Calculated properties

According to RPBE, the coincidence interface of Si-terminated CoSi2(111) with Ta-terminated WC-type TaN(0001) (7:12 surface unit cells, twist angle 10.9°, in-plane strain in TaN of -2.2% and -2.2%) (remark: not checked against measurements; an idealized interface) has a work of cleaving inside the CoSi2, leaving its interfacial layer attached of 2.29 J/m².

At the ωB97M-V//ωB97X-D3(BJ) level, the I⁻ + CrO2I dissociation channel of isolated CrO2I2⁻ (remark: not checked against measurements; unsure, as CCSD(T) disagrees; the double hybrid and the other functionals disagree) shows a dissociation energy at 0 K of 2.85 eV.

According to transition-state theory on r²SCAN+rVV10, the reaction [C6H6N]* + Hf(OtBu)4 → OtBu* + [C6H6N]Hf(OtBu)3 (Hf(OtBu)4 = tetrakis(tert-butoxo)hafnium) at a full inhibitor layer of aniline (bound by aniline → C6H6N* + ½ H2; 5.4 per nm²), less one molecule per cell, on Cu(111) (clean surface) (lateral cell area 1.48 nm², under 10 Pa of gas) (remark: not checked against measurements; a higher saddle may lie on the way; a surface atom is drawn up, over an unknown barrier; an inhibitor lifts off the surface, over an unknown barrier; an unconfirmed saddle; with estimated vibrations) has a log10 of the net rate per site in s⁻¹, ignoring competing reactions (150 °C) of -31.5, a log10 of the net rate per site in s⁻¹, ignoring competing reactions (250 °C) of -26.3 and a log10 of the net rate per site in s⁻¹, ignoring competing reactions (350 °C) of -22.8.

At the r²SCAN+rVV10 level, a freestanding (001)-oriented Hf0.5Zr0.5O2 thin film 2 cation layers thick, cut from the ferroelectric orthorhombic Pca2_1 phase (polar axis c, Hf and Zr in alternate planes, 1×2 cell, with 1 × (O²⁻ added on the positive face and O²⁻ taken off on the negative face) per 53 Å² cell, faces named by its polarization as cut) (remark: not checked against measurements; the film left that phase as it relaxed, and what it became depends on the search) shows a spacing between cation layers 1 and 2 (counted from the polarization's positive face) of 2.266 Å.